Crystal  Symmetry  Case  Method  Remark  Result
O<sub>2</sub>Si  I-42d, No. 122  F-on-O substitution  DD-RSH-CAM  -  ε(+1/0) − E<sub>v</sub> 7.81 eV; E<sub>c</sub> − ε(+1/0) 3.45 eV; ε(0/-1) − E<sub>v</sub> 8.06 eV; E<sub>c</sub> − ε(0/-1) 3.20 eV
α-Al2O3  R-3c  Hf on Al's site next to Zr on Al's site  DFT-r2SCAN  -  energy of the lowest-lying structure found with net charge +2 and pair distance 3.85 Å, referenced to the closest pair 0.17 eV
GeO<sub>4</sub>Sr<sub>2</sub>  Fddd, No. 70  Sr interstitial, at the chemical potential limit most favorable to the defect  r2SCAN with HSE06 band edges  further charges may be stable  E<sub>f</sub>(q = +2, E<sub>F</sub> = E<sub>VBM</sub>) -2.09 eV
GaN  -  defect pair of a Sn-on-Ga substitution and a Sn-on-Ga substitution  DFT-HSE06  at or just beyond a band edge in HSE06  ε(+1/0) − E<sub>v</sub> 3.19 eV; E<sub>c</sub> − ε(+1/0) 0.01 eV